First-principles data

crystal, system, theory, remark, result
"initially bare α-MoO3(010), after adsorbing 10.8 HBr per nm²", 1.29 nm² cell, r2SCAN+rVV10, "a rebuilt layer, which a real surface needn't reach; the slab may be too thin", "nbb,broken per simulation cell 9"
α-cristobalite SiO2(101) with a single-silanol density of 4.9 nm⁻², "band of the rock of CH3 bonded to Si (mixed with the antisymmetric Si-C stretch of CH3 bonded to Si; motion of the slab's own bonds; the 3rd highest in wavenumber of 3 such; 2 modes per cell) at the reacting site before the step O-SiMe3* + SiH(NMe2)3 → O-SiH(NMe2)2* + SiMe3(NMe2) (earlier: SiMe3(NMe2) binds at O-H and loses NMe2 as HNMe2), computational cell 1.6 nm² in area", rev-vdW-DF2, "not checked against measurements; less sure, as it couples to atoms that were held", IR intensity per cell with the field normal to the surface 0.2 km/mol
bare (001) surface of monoclinic HfO2, "Cl atom (bonded to Si, and to Hf of the surface) of intact adsorbed Si2Cl6, surface coverage 0.95 nm⁻²", r2SCAN ΔSCF on r2SCAN+rVV10 geometries, "its lab check passed, but had no case like this; the surface is metastable, as it has a lower form; at best metastable, as a reacted form is lower", "Cl 2p3/2 core-level binding energy (CLBE, from the surface's pre-adsorption vacuum level, aligned to one measured peak) 205.22 eV"
dissociation of adsorbed CF into C and F adatoms on Ru(0001) with 3.9 preadsorbed O atoms per nm², slab area 1.02 × 10⁻¹⁴ cm² per cell, rev-vdW-DF2, not checked against measurements, ΔEr (each adsorbed species calculated separately) -0.11 eV
subsurface interstitial N under the Al-terminated γ-TiAl(110) surface, "indices of the four-atom cell, the most weakly bound atom of an adsorbed layer of 4.4 N atoms/nm² (3 per cell), with the others left on the surface, most stable site up to 2.15 Å deep", RPBE on rescaled rev-vdW-DF2 geometries, the same calculation in rev-vdW-DF2 missed its lab check on pure metals, relative energy vs. surface N -0.77 eV
amorphous InGaZnO4 with a surface OH density of 6.9 nm⁻², "band of the symmetric Ga-C stretch of CH3 bonded to Ga (one mode per cell) at the reacting site before the step O-GaMe2* + H2O → O-GaMe(OH)* + CH4 (earlier: GaMe3 binds at O-H and loses Me as CH4), computational cell 1.2 nm² in area", DFT (PBEsol), "not checked against measurements; one small patch, and a learned potential made the glass; noisy force constants", IR intensity per cell with the field normal to the surface 18 km/mol
otherwise adsorbate-free InP(110) surface, "reaction H2(g) + CH3* → H* + CH4(g) (exchange with a surface group; the molecule's H atom bonds to the surface group's C atom, and the rest of the molecule stays on the surface) at a surface In atom, neighbouring P atom carrying H, lateral cell area 1.47 nm²", transition-state theory on r2SCAN+rVV10, not checked against measurements, log10 of the reaction rate per free site in s⁻¹ from the gas at 1 Torr and 400 °C -5.1; log10 of the reaction rate per free site in s⁻¹ from the gas at 1 Torr and 550 °C -3.6; log10 of the reaction rate per free site in s⁻¹ from the gas at 1 Torr and 700 °C -2.5
a Ga vacancy near the interface of SiO2 on the polar faces of Al0.25Ga0.75N, "0.8 Å into the Al0.25Ga0.75N from interface 1, the metal face, (0001), of Al0.25Ga0.75N against SiO2, at a site bonded to 3 N + 1 O", HSE06 hybrid DFT, one site in one model, "net magnetic moment (spin only) in charge state -3 0.00 μ_B; minimum cross-vacancy O-N distance, q = -3 2.74 Å"